| formula | space group | system | theory | remark | result |
|---|---|---|---|---|---|
| Nb4CN3 | Cmm2 | Se substituting for C, 1 in 4 | PET-OMat-S (machine-learned potential) | - | substitutional energy 2.4 eV |
| orthorhombic HfTiN | #65 | (010)-oriented surface, d_slab = 3.7 Å | rev-vdW-DF2 | doubtful: it includes the strain energy of another functional's geometry | γ_surf 2.8 J m⁻² |
| NbMoSe₄ | - | 2D sheet | DFT-PBE | - | WF 5.5 eV |
| Mg2Hg2SeTe3 | Pmm2 | Sb substituting for Te (site 2 of 2), 16.7% Sb | DFT-HSE06 | doubtful | net μ_spin per cell 0.497 Bohr magnetons; maximum site-projected spin moment 0.107 Bohr magnetons |